DFT results

transition-state theory on rev-vdW-DF2//r2SCAN+rVV10 gives the reaction [C11H19O2]* + Hf(NMe2)4 → NMe2* + [C11H19O2]Hf(NMe2)3 (Hf(NMe2)4 = tetrakis(dimethylamido)hafnium) at a full inhibitor layer of 2,2,6,6-tetramethyl-3,5-heptanedione (enol) (bound by Hthd + OH* → C11H19O2* + H2O; 1.4 per nm²) on amorphous SiO2 with 4.1 OH per 100 Å² of surface (1.45 nm² cell, gas at 10 Pa) (remark: not checked against measurements; a higher saddle may lie on the way; one patch of a glass that a learned potential made; the reference layer relaxed to a lower form; the slab has a lower form; with estimated vibrations) a log10 of the rate constant of the reaction from the adsorbed state in s⁻¹ (250 °C) of -22.4. transition-state theory on rev-vdW-DF2//r2SCAN+rVV10 predicts that the reaction N-H* + MoO2Cl2 → N-MoO2Cl* + HCl at a full inhibitor layer of HCOOH (bound by HCOOH + NH2* → CHO2* + NH3; 4.3 per nm²) on amorphous Si3N4 with surface densities of 4.3 NH2 and 4.3 NH per nm² (1.16 nm² cell, gas at 10 Pa) (remark: not checked against measurements; an unconfirmed saddle; its edge-sharing tetrahedra may be unusually reactive; one patch of a glass that a learned potential made; the slab has a lower form; with estimated vibrations) has a log10 of the rate constant of the reaction from the adsorbed state in s⁻¹ (400 °C) of 5.0.